Compound	Space group	Method	Calculated density [g/cm3]	Energy relative to competing phases [meV atom⁻¹]	Cohesive energy [eV per atom]	N(E_F) [per eV per atom]
Fe3ZnB2	C2/m, no. 12	r2SCAN	7.31	42	4.81	0.42